ωB97X-D3(BJ) run on first-order saddle point on the gas-phase ligand-exchange pathway from SnCl2 + SiH2Cl2 to SnHCl + SiHCl3, on the S = 0 spin surface finished: d(Si–Cl) of the forming bond = 2.30 Å, MBO of the forming Si–Cl bond = 0.69
PBEsol on HSE06 geometries run on a-Hf0.5Zr0.5O2 on a-SiO2, interstitial H (charge -1; 3.0 Å into the amorphous Hf0.5Zr0.5O2 from the interface; nearest its centre are H at 0.0 Å, Zr at 2.0 Å and Zr at 2.1 Å) in a stack (remark: atoms' shifts narrowly missed their lab check; one small model of the interface) finished: defect-induced initial-state Zr 3d core-level shift for one atom 3.8 Å from the defect center = -0.22 eV
r2SCAN on r2SCAN+rVV10 geometries run on amorphous SiO2 surface at a coverage of 4.1 Si-CH3 groups per nm², O atom (bonded to C and Hf; one of 4 alike) of intact adsorbed Hf(OEt)4, surface coverage 0.34 nm⁻² (remark: one small patch, and a learned potential made the glass) finished: ground-state q_Bader(O) = -1.23 e, Bader charge of O with the core hole (hole charge included) = -0.71 e, Bader electron gain ΔN of the adsorbate in response to core ionization (overestimates the transferred charge) = 0.06, difference between the highest and lowest initial-state O 1s shifts of like atoms = 0.22 eV
LAK on r2SCAN geometries run on a-InGaO (In:Ga = 2:1), O atom (bonded to 2 In and 2 Ga; 2.93 Å from the defect) at an O vacancy holding two H (charge +2; as one H on metal and a hydroxyl; the missing O was bonded to 2 In and 2 Ga; nearest metals Ga at 1.9 Å, In at 2.2 Å, In at 2.3 Å, Ga at 3.3 Å and Ga at 3.5 Å) (remark: such values missed their lab check; a learned potential made the glass) finished: C_Q(¹⁷O) = 1.61 MHz
HSE06 on r2SCAN geometries run on a-InZnO (In:Zn = 2:1), In atom (bonded to 6 O; 2.93 Å from the defect) at an O vacancy holding two H (charge +2; as one H on metal and a hydroxyl; the missing O was bonded to 4 In; nearest metals In at 2.1 Å, In at 2.3 Å, In at 2.3 Å, In at 2.7 Å and Zn at 3.7 Å) (remark: such values missed their lab check, which had only other elements; a learned potential made the glass) finished: ¹¹⁵In NQCC (C_Q) = -217 MHz
r2SCAN+rVV10 run on Si42C10O64 model of amorphous silicon oxycarbide containing 9 at.% carbon and no hydrogen, reaction Si-O + H2S → Si-SH + H-O of one molecule with one Si-O bond, at one 1.67 Å bond picked for a low transition state and for a low product, with the attacked Si bonded to 4 O, and the leaving O to 2 Si at an angle of 133° to the bond, at the transition state (remark: the glass is a bond-switching model) finished: imaginary frequency (rest of the glass fixed) = 814 1/cm, Si–O distance (attacked atom to leaving atom) = 1.94 Å, Si(attacked)–S(molecule) distance = 2.40 Å, d(S_molecule–H_transferred) = 1.53 Å, O···H distance (leaving atom to transferred atom) = 1.33 Å
hybrid DFT (HSE06) run on β-gallium oxide in C2/m, no. 12, complex formed by Zn incorporated on the Ga sublattice and Zn incorporated on the Ga sublattice, charge -1, spin 1/2, on the Ga site with 4 O at a mean 1.84 Å and the Ga site with 4 O at a mean 1.84 Å, about Cs symmetry, nucleus: Ga with 6 O at 1.95 to 2.02 Å, 3.46 Å from the atom with the most spin finished: C_Q(⁶⁹Ga) = -12.1 MHz, quadrupolar asymmetry parameter η_Q = 0.52, site spin magnetisation (Voronoi-cell integration) = -0.001 electrons, local p-channel spin population (PAW-sphere projection) = -0.001 electrons
DFT (r2SCAN) run on tantalum segregated at the Mo(001)∥TiN(001) coincidence interface, Mo replaced by a solute atom 1.2 Å from the interface, coverage one solute per 0.79 nm², 8 and 9 surface cells matched, relative rotation 45°, TiN strained -0.7% and -0.7% (remark: not checked against measurements; an idealized interface, with no sites tried inside the TiN) finished: impurity segregation energy with respect to the substitutional position in bulk Mo (negative = attractive) = 0.10 eV
LAK on r2SCAN+rVV10 geometries run on I-substituted 2H-MoSe2 (P63/mmc, 1% of Se replaced, N_I = 3.2×10²⁰ cm⁻³), ordered uncharged dopants in a bulk layered crystal, r2SCAN+rVV10-optimized lattice of the undoped material, spin-orbit effects ignored (remark: not checked against measurements; its carriers are neither clearly free nor bound) finished: valence-band shift ΔE_v relative to the undoped crystal, aligned at the host cores = -0.012 eV, unfolded spectral weight of the valence band maximum = 99 %, projection of the VBM state onto I = 0.1 %, VB edge exchange splitting (minority spin minus majority spin) = 0.015 eV
r2SCAN+rVV10 run on β-Si3N4(0001) with 6.0 NH2/nm² and 6.0 NH/nm², gain peak (mostly the Mo-N stretch of N bonded to C and Mo) in the infrared difference spectrum (after less before, reacting groups only, field normal to the surface, 20 cm-1 line width) of the step N-H* + Mo(NtBu)2(NMe2)2 → N-Mo(NtBu)2(NMe2)* + HNMe2, simulation cell of 1.5 nm² (remark: such values missed their lab check in r2SCAN+rVV10; the product may have lower forms) finished: vibrational frequency in the harmonic approximation = 1106 1/cm
LAK on r2SCAN geometries run on a-GaZnO (Ga:Zn = 2:1), O atom (bonded to 2 Ga and 1 Zn; 3.67 Å from the defect) at an O vacancy holding two H (charge +2; as one H on metal and a hydroxyl; the missing O was bonded to 2 Ga and 1 Zn; nearest metals Ga at 1.8 Å, Ga at 1.9 Å, Zn at 3.2 Å, Ga at 3.4 Å and Ga at 3.5 Å) (remark: such values missed their lab check; a learned potential made the glass) finished: C_Q(¹⁷O) = 4.85 MHz
ωB97X-D3(BJ) run on the gas-phase ligand exchange Al(N(CH3)2)3 + Si2H6 → AlH(N(CH3)2)2 + CH3N(CH3)SiH2SiH3 finished: length of the first reactant's aluminum–nitrogen bond undergoing reaction = 1.78 Å, Mayer bond order (MBO) of the reactive Al–N bond in the first reactant = 1.11, Hirshfeld partial charge on the Al atom of the first reactant = 0.58 e, r(Si-H) for the reacting bond of reactant 2 = 1.49 Å, MBO(Si–H) for the reacting bond in the second reactant = 0.95, Hirshfeld atomic charge of Si at the reaction center in reactant 2 = 0.2 e
DD-PBE0 on HSE06 geometries run on m-zirconia, complex formed by Y incorporated on the Zr sublattice and C incorporated on the O sublattice, charge 0, spin 1/2, on the O site with 3 Zr at a mean 2.09 Å, about C1 symmetry, nucleus: O with 3 Zr at 2.04 to 2.15 Å, 2.74 Å from the atom with the most spin finished: ¹⁷O Fermi contact term = -7.68 MHz, uniaxial hyperfine constant b of the oxygen-17 nucleus (A∥ = a + 2b) = -3.94 MHz, site spin magnetisation (Voronoi-cell integration) = 0.031 electrons
ωB97M-V/SMD//B3LYP-D4 run on aqueous Cd(OH)(H2O)2-TeH + HF reaction (Cd–Te cleavage, CdTe cluster model), 3 additional explicit waters, etchant concentration 1 mol/L, via initial coordination of the entering group to the metal (remark: this method missed its lab check; the metal has fewer neighbors than in many solids, so may react far more easily than its film; the metal may hold too few waters; ωB97M-V's barriers on metals are below measured ones) finished: maximum Gibbs energy rise from the reactants or any minimum to a later transition state at 25 °C = 65.6 kJ/mol, log10 of the pseudo-first-order Eyring rate constant per bond in s⁻¹ at 25 °C and 1 mol/L etchant = 1.3
DFT (r2SCAN) run on amorphous Ga-Zn oxide (Ga:Zn = 1:1), O atom (bonded to 2 Ga and 1 Zn; 2.73 Å from the defect) at interstitial H (charge +1; as a hydroxyl; nearest metals Zn at 2.4 Å, Ga at 2.4 Å, Zn at 2.4 Å, Ga at 2.6 Å and Zn at 3.0 Å) (remark: such values missed their lab check; a learned potential made the glass; the sign means little, as η is near 1) finished: C_Q(¹⁷O) = 4.90 MHz, η_Q = 0.98
PBEsol on HSE06 geometries run on h-boron nitride, complex formed by Mg incorporated on the B sublattice and B on the N site, at the measured lattice, charge +2, spin 1/2, about Cs symmetry, nucleus: B with 3 N at 1.43 to 1.48 Å, 2.52 Å from the atom with the most spin, mean of 2 alike finished: a_iso(¹¹B) = 13.8 MHz, dipolar hyperfine coupling T of ¹¹B (A∥ = a_iso + 2T) = 1.39 MHz, nuclear quadrupole coupling constant of ¹¹B = 3.43 MHz, site spin magnetisation (Voronoi-cell integration) = 0.010 electrons
DFT (r2SCAN) run on ordered Hf0.5Zr0.5O2 in Pc, no. 7, Si incorporated on the Hf sublattice, net spin moment: 0 μB for charge 0, 1 μB for charge -1, metastable defect configuration for charge 0 (remark: the host also self-traps holes; such barriers missed their lab check, and real ones can be far lower) finished: E_b,p (classical, CC diagram, q = -1 before capture) = 2.05 eV
r2SCAN+rVV10 run on Sn-doped polar orthorhombic Hf0.5Zr0.5O2 (Pca2₁) with Sn on 6.25% of cation sites, (111) film, biaxial strain ε = -2%, one quasi-random cation arrangement in a Hf15Zr15Sn2O64 cell finished: average QTAIM atomic charge of Sn = 2.62 e, average QTAIM atomic charge of Hf = 2.73 e, average QTAIM atomic charge of Zr = 2.69 e, average QTAIM atomic charge of O = -1.35 e
TASK on r2SCAN geometries run on heavily Ga-doped diamond (Fd-3m, doping concentration 5.5 × 10²¹ cm⁻³, 3.12% of C lattice sites), neutral dopants arranged periodically, fixed undoped r2SCAN cell, without spin-orbit interaction (remark: not checked against measurements; its carriers are neither clearly free nor bound; the valence band edge is ill-defined) finished: average energy of the Ga p-derived valence-band level, referenced to the valence band maximum = -0.71 eV, bottom of the Ga p level in the valence band (above the valence band edge) = -0.97 eV, upper edge of the Ga p states within the valence band, referred to the VBM = -0.53 eV, occupancy of the Ga-derived p level in the VB = 100 %, share on Ga of the Ga p level in the valence band = 27 %
optB86b-vdW on r2SCAN geometries run on vanadium aluminum carbide in P63/mmc, no. 194, vacancy-mediated migration of Ca, substitutional on the Al site, paired with V_Al (remark: the same calculation in r2SCAN missed its lab check; an upper bound; diffusion in real samples may be far faster) finished: activation energy for diffusion including the vacancy formation energy relative to bulk aluminum = 3.46 eV
DFT (r2SCAN) run on a-InGaO (In:Ga = 1:2), O atom (bonded to 2 In and 1 Ga; to 1 In and 2 Ga without the defect; 2.71 Å from the defect) at interstitial H (charge -1; as a hydroxyl; nearest metals Ga at 2.3 Å, Ga at 2.5 Å, Ga at 2.5 Å, Ga at 2.6 Å and In at 3.0 Å) (remark: not checked against measurements; a learned potential made the glass; metals trap two of the electrons, and in HSE06 such forms are almost never as stable as charge +1; includes a lasting rearrangement of the glass; without the cell's charged background, about 0.2 eV higher per unit of positive charge; with the core hole its sign may differ) finished: initial-state O 1s binding energy relative to the average for oxygen in the defect-free film = -0.38 eV, initial-state chemical shift of the O 1s XPS binding energy from the same atom's defect-free value = -0.43 eV
r2SCAN on r2SCAN+rVV10 geometries run on GaN(10-10), with one F on each top Ga and one H on each top N, reacted SiMe3Cl (split into C3H9FSi (with F from the slab, with no bond to the surface) and Cl (on Ga)), surface coverage 1.01 nm⁻² (remark: other products may be lower) finished: ΔVL on adsorption with respect to the adsorbate-free substrate = -0.83 eV
r2SCAN+rVV10 run on a free-standing (010) film of 6 cation layers cut from polar orthorhombic (Pca21) Hf0.5Zr0.5O2, polar axis c, Hf and Zr in alternate planes, 2×1 cell, bare, doped with 1 Ge for Hf per 53 Å² cell, dopants in the middle layers (remark: not checked against measurements) finished: mean change on doping in the bond vectors of cation layer 1, counted from the surface, mean of both faces = 0.10 Å, mean change on doping in the bond vectors of cation layer 2, counted from the surface, mean of both faces = 0.21 Å, mean change on doping in the bond vectors of cation layer 3, counted from the surface, mean of both faces = 0.41 Å
transition-state theory on r2SCAN+rVV10 run on clean Ge(111)-2x2, adatom model, reaction P(SiH3)3(g) → P(SiH3)2* + SiH3* (dissociative adsorption; P(SiH3)2 goes to the Ge adatom and SiH3 to the Ge rest atom) at an adatom and the nearest rest atom (bare Ge and bare Ge), surface supercell of 1.66 nm² (remark: this method missed its lab check on barriers) finished: lg(k/s⁻¹), adsorbed state → TS, at 300 °C = 9.6, lg(k/s⁻¹), adsorbed state → TS, at 400 °C = 10.0, lg(k/s⁻¹), adsorbed state → TS, at 500 °C = 10.2
transition-state theory on PBE0-D3(BJ) run on gas-phase reaction MoCl6 + NH3 → MoCl5(NH2) + HCl (remark: not checked against measurements; the barrier from the reactants' complex may be much higher) finished: log10 of the pseudo-first-order rate constant in s⁻¹ at 100 Pa of co-reactant and 200 °C = -2.2, log10 of the pseudo-first-order rate constant in s⁻¹ at 100 Pa of co-reactant and 300 °C = -1.3, log10 of the pseudo-first-order rate constant in s⁻¹ at 100 Pa of co-reactant and 400 °C = -0.6
DFT (r2SCAN) run on a-InZnO (In:Zn = 1:2), O atom (bonded to 3 In and 1 Zn at 1.99 to 2.43 Å), no defects, quench #7 (remark: such values missed their lab check; a learned potential made the glass) finished: C_Q(¹⁷O) = 3.06 MHz, η_Q = 0.53
HISS run on Ge dangling bond back-bonded to three Ge atoms near the GeO2/Ge(001) interface, 1.5 Å into the Ge from interface 2, total charge -1, reaction: Ge-H + H in a bond of the channel → bare Ge + H2 (remark: one path at one site in one model; the bonds that change differ from those named; may include a change elsewhere in the stack; the products have a lower arrangement; not checked against measurements) finished: energy of the final state relative to the neutral dangling bond alone, H2 in the gas and an electron at the conduction edge of Ge = -0.25 eV
DFT (r2SCAN) run on amorphous In-Ga-Zn oxide (In:Ga:Zn = 2:1:2), O atom (bonded to 2 Ga and 1 Zn; 3.21 Å from the defect) at an O vacancy holding one H (charge -1; as H on metal; the missing O was bonded to 1 In, 1 Ga and 1 Zn; nearest metals Ga at 1.5 Å, Zn at 1.9 Å, In at 2.0 Å, Zn at 3.4 Å and Zn at 3.7 Å) (remark: such values missed their lab check; a learned potential made the glass; it may ionize in a larger cell; metals trap two of the electrons, and in HSE06 such forms are almost never as stable as charge +1; the sign means little, as η is near 1) finished: C_Q(¹⁷O) = -4.23 MHz, η_Q = 0.93
ωB97M-V//ωB97X-D3(BJ) run on gas-phase proton-transfer reaction WBr5 + PH3 → W(PH2)Br4 + HBr (remark: this method missed its lab check on activation energies; strong spin-orbit coupling is left out) finished: 298 K activation enthalpy for the doublet channel measured from the separated-reactant asymptote = 64.3 kJ/mol
r2SCAN+rVV10 run on amorphous SiOCN with 11% H (modelled as Si40O40N18C10H14), reaction Si-C + HCl → Si-Cl + H-C of one molecule with one Si-C bond, at one 1.88 Å bond picked as typical, with the attacked Si bonded to 2 O and 2 C, and the leaving C to 2 H and 2 Si at angles of 106°, 107° and 120° to the bond, before the molecule comes (remark: the glass is a bond-switching model) finished: Bader charge on the attacked Si atom = 3.00 e, Bader charge of the leaving carbon = -1.45 e
LAK on r2SCAN geometries run on InGaZnO4 quenched into the amorphous state at 270 K ps⁻¹, O atom (bonded to 1 In and 2 Ga; 3.90 Å from the defect) at an O vacancy with one H 3.5 Å away (charge -1; as H on metal; the missing O was bonded to 1 In and 3 Zn; the metals nearest to the vacant site are In at 1.6 Å, In at 1.8 Å, Zn at 2.0 Å, Zn at 3.6 Å and In at 3.9 Å) (remark: such values missed their lab check; a learned potential made the glass; metals trap two of the electrons, and in HSE06 such forms are almost never as stable as charge +1; includes a lasting rearrangement of the glass) finished: C_Q(¹⁷O) = 5.15 MHz
DFT (LDA) run on periodic anatase TiO2/SiO2 (001) heterostructure, alternating layers 2 and 1 cation planes thick, no external stress, C2/c structure, ideal anatase setting with a ≤ b (remark: the same calculation in PBEsol on the r2SCAN+rVV10 structure missed its lab check) finished: a-axis high-frequency permittivity ε_∞ = 5.51, ε_∞ (E ∥ b) = 5.51, ε_∞ along c = 5.40